Calculated properties

gaseous Ir(OMe)2 (name: dimethoxoiridium) was studied in binary-encounter-Bethe (BEB) theory on G0W0 levels//ωB97X-D3(BJ) (remark: not checked against measurements; a ground state's spin is unsure), where its total electron impact ionisation cross-section at 10 eV equals 0.791 Å², its total electron impact ionisation cross-section at 12 eV equals 1.86 Å², its total electron impact ionisation cross-section at 15 eV equals 3.83 Å², its total electron impact ionisation cross-section at 20 eV equals 7.29 Å², its total electron impact ionisation cross-section at 30 eV equals 12.2 Å² and its total electron impact ionisation cross-section at 50 eV equals 16.2 Å².
Within binary-encounter-Bethe (BEB) theory on G0W0 levels//ωB97X-D3(BJ), gaseous Rh(SiH3) (name: (silyl)rhodium) (remark: not checked against measurements) is found to have a total electron impact ionisation cross-section at 10 eV of 0.456 Å², a total electron impact ionisation cross-section at 12 eV of 1.55 Å², a total electron impact ionisation cross-section at 15 eV of 3.73 Å², a total electron impact ionisation cross-section at 20 eV of 6.65 Å², a total electron impact ionisation cross-section at 30 eV of 10.0 Å² and a total electron impact ionisation cross-section at 50 eV of 12.1 Å².
gaseous SiCl3(iPr-amd) (name: trichloro(N,N'-diisopropylacetamidinato)silane) was studied in binary-encounter-Bethe (BEB) theory on G0W0 levels//ωB97X-D3(BJ) (remark: not checked against measurements), where its total electron impact ionisation cross-section at 10 eV equals 0.134 Å², its total electron impact ionisation cross-section at 12 eV equals 1.21 Å², its total electron impact ionisation cross-section at 15 eV equals 5.31 Å², its total electron impact ionisation cross-section at 20 eV equals 14.3 Å², its total electron impact ionisation cross-section at 30 eV equals 27.3 Å² and its total electron impact ionisation cross-section at 50 eV equals 37.7 Å².
Within binary-encounter-Bethe (BEB) theory on G0W0 levels//ωB97X-D3(BJ), gaseous BiPh3 (name: triphenylbismuth) (remark: not checked against measurements) is found to have a total electron impact ionisation cross-section at 10 eV of 1.38 Å², a total electron impact ionisation cross-section at 12 eV of 4.50 Å², a total electron impact ionisation cross-section at 15 eV of 10.4 Å², a total electron impact ionisation cross-section at 20 eV of 20.9 Å², a total electron impact ionisation cross-section at 30 eV of 35.6 Å² and a total electron impact ionisation cross-section at 50 eV of 46.6 Å².
gaseous YCp2(SH) (name: bis(cyclopentadienyl)(sulfanyl)yttrium) was studied in binary-encounter-Bethe (BEB) theory on G0W0 levels//ωB97X-D3(BJ) (remark: not checked against measurements), where its total electron impact ionisation cross-section at 10 eV equals 1.22 Å², its total electron impact ionisation cross-section at 12 eV equals 3.58 Å², its total electron impact ionisation cross-section at 15 eV equals 7.74 Å², its total electron impact ionisation cross-section at 20 eV equals 14.9 Å², its total electron impact ionisation cross-section at 30 eV equals 24.7 Å² and its total electron impact ionisation cross-section at 50 eV equals 32.2 Å².
gaseous MoCl(OMe) (name: chloro(methoxo)molybdenum) was studied in binary-encounter-Bethe (BEB) theory on G0W0 levels//ωB97X-D3(BJ) (remark: not checked against measurements), where its total electron impact ionisation cross-section at 10 eV equals 0.388 Å², its total electron impact ionisation cross-section at 12 eV equals 1.15 Å², its total electron impact ionisation cross-section at 15 eV equals 3.15 Å², its total electron impact ionisation cross-section at 20 eV equals 6.33 Å², its total electron impact ionisation cross-section at 30 eV equals 10.5 Å² and its total electron impact ionisation cross-section at 50 eV equals 13.7 Å².
Within binary-encounter-Bethe (BEB) theory on G0W0 levels//ωB97X-D3(BJ), gaseous TeH(SMe) (name: hydrido(methanethiolato)tellurium) (remark: not checked against measurements) is found to have a total electron impact ionisation cross-section at 10 eV of 0.609 Å², a total electron impact ionisation cross-section at 12 eV of 1.77 Å², a total electron impact ionisation cross-section at 15 eV of 3.82 Å², a total electron impact ionisation cross-section at 20 eV of 7.03 Å², a total electron impact ionisation cross-section at 30 eV of 11.0 Å² and a total electron impact ionisation cross-section at 50 eV of 13.3 Å².
gaseous Se(SMe)2 (name: bis(methanethiolato)selenium) was studied in binary-encounter-Bethe (BEB) theory on G0W0 levels//ωB97X-D3(BJ) (remark: not checked against measurements), where its total electron impact ionisation cross-section at 10 eV equals 0.594 Å², its total electron impact ionisation cross-section at 12 eV equals 1.94 Å², its total electron impact ionisation cross-section at 15 eV equals 4.52 Å², its total electron impact ionisation cross-section at 20 eV equals 9.06 Å², its total electron impact ionisation cross-section at 30 eV equals 14.9 Å² and its total electron impact ionisation cross-section at 50 eV equals 18.8 Å².